DFT results

When W4S3Se4Te [P3m1, trigonal] (at 0.5 GPa) is calculated with r2SCAN+D3(BJ), the volume change is -1.102 %.
When Sr2RhO4 [I4/mmm, tetragonal] (at 10 GPa) is calculated with DFT (PBEsol), the volume change is -6.003 %.
When ordered Sn0.2Si0.8C [I-4m2, tetragonal] (at 10 GPa) is calculated with DFT (PBEsol), the volume change is -4.426 %.
When CuBiO2 [P3m1, trigonal] (at 8 GPa) is calculated with DFT (PBE), the volume change is -8.611 %.
When In2Al3P2As3 [R3m] (at 8 GPa) is calculated with r2SCAN meta-GGA, the volume change is -8.691 %.
When alpha-Ge3N4 (at 4 GPa) is calculated with DFT (PBEsol), the volume change is -2.194 %.
We ran r2SCAN meta-GGA on HfSnO4 [P4/mmm, tetragonal] (at 12 GPa) and found that its volume change is -4.247 %.
We ran r2SCAN meta-GGA on SrTi2SnO6 [P4/mmm, tetragonal] (at 3 GPa) and found that its volume change is -1.512 %.
We ran PBE+D3(BJ) on ScIn2P2As [P-6m2, hexagonal] (at 4.5 GPa) and found that its volume change is -9.787 %.
When SnSiGe2 [P3m1] (at 1.5 GPa) is calculated with DFT (PBE), the volume change is -2.479 %.
When HfTiS4 [P-4m2] (at 12 GPa) is calculated with DFT (PBE), the volume change is -9.924 %.
When La2FeAlO6 [P4/mmm, tetragonal] (at 5 GPa) is calculated with DFT (PBE), the volume change is -2.449 %.
When Ba2TiPbO6 [P4/mmm, tetragonal] (at 2.5 GPa) is calculated with DFT (PBE), the volume change is -1.891 %.
When ordered Ge0.3Si0.7 [R3m, rhombohedral] (at 3 GPa) is calculated with DFT (PBE), the volume change is -3.403 %.
We ran DFT (PBEsol) on Pb6S3Se2Te [P4/mmm, tetragonal] (at 0.5 GPa) and found that its volume change is -0.904 %.
When ordered Hg0.5Zn0.5S [P63mc, hexagonal] (at 4.5 GPa) is calculated with r2SCAN meta-GGA, the volume change is -5.882 %.
We ran DFT (PBE) on ordered W0.5Mo0.5O3 [P4mm, tetragonal] (at 4.5 GPa) and found that its volume change is -3.517 %.
When TiMoRu3Co3 [P4mm] (at 6 GPa) is calculated with r2SCAN meta-GGA, the volume change is -2.086 %.
We ran DFT (PBEsol) on ordered PbS0.2Te0.8 [I4/mmm, tetragonal] (at 2 GPa) and found that its volume change is -3.872 %.
We ran r2SCAN meta-GGA on Cd2AsI [P-6m2, hexagonal] (at 1 GPa) and found that its volume change is -2.141 %.
We ran rev-vdW-DF2 on Si8C7Ge [P3m1, trigonal] (at 1 GPa) and found that its volume change is -0.833 %.
We ran DFT (PBEsol) on 4H-SiC (at 6 GPa) and found that its volume change is -2.534 %.
When SrCaHf2O6 [P4/mmm, tetragonal] (at 12 GPa) is calculated with DFT (PBE), the volume change is -6.143 %.
We ran DFT (PBE) on Sr2ZrNbO6 [P4/mmm] (at 4.5 GPa) and found that its volume change is -2.601 %.
We ran DFT (PBE) on AlCu [Pm-3m, cubic] (at 2 GPa) (remark: doubtful) and found that its volume change is -1.100 %.
We ran DFT (PBEsol) on Ta4CN3 [R-3m] (at 5 GPa) and found that its volume change is -1.470 %.
When SbCoS3 [P4mm, tetragonal] (at 7.5 GPa) is calculated with DFT (PBEsol), the volume change is -9.018 %.
When Ni3Cu3Sn2 [R-3m] (at 7.5 GPa) is calculated with DFT (PBE), the volume change is -4.750 %.
We ran DFT (PBE) on InGaNAs [R3m, rhombohedral] (at 8 GPa) and found that its volume change is -7.896 %.
We ran DFT (PBEsol) on Nb3V2N5 [R-3m, rhombohedral] (at 6 GPa) and found that its volume change is -1.731 %.
We ran DFT (PBE) on LiZn3B [P6/mmm, hexagonal] (at 9 GPa) and found that its volume change is -10.16 %.
We ran r2SCAN meta-GGA on CsBiF4 [R-3m, rhombohedral] (at 6 GPa) and found that its volume change is -9.064 %.